First-principles data

## B8I6S3Se12 in P63/m, hexagonal
r2SCAN+rVV10 results
ΔHf: -0.16 eV/atom

## RbKTe in P4/nmm
PBE results
ΔHf: -1.00 eV/atom